DFT results

α-alumina, C_Al–V_Al pair, charge state 0, total spin 1, approximate point group C1 / r2SCAN on HSE06 geometries (remark: the ground state is unsure) / total net spin on aluminum atoms: -0.03 electrons / total net spin on carbon atoms: 0.00 electrons / total net spin on oxygen atoms: 2.03 electrons